Simulation summary

crystal; case; theory; remark; Gibbs free energy at 25 °C of adduct intermediate Int5 referenced to the infinitely separated reactants [kJ/mol]; Gibbs energy of the sixth activated complex (Ge-O cleavage) minus the summed Gibbs energies of the isolated reactants at 25 °C [kJ/mol]; free energy of the product complex with respect to the isolated reactants at 25 °C [kJ/mol]
aqueous-phase Ge–O bond breaking by the OH⁻ anion in germanium silicate modeled by the GeF3-OSi(OH)3 cluster; 3 additional explicit water molecules, 1 M etchant, associative mechanism; ωB97M-V/SMD//B3LYP-D4; this method missed its lab check; -111.8; -109.1; -127.3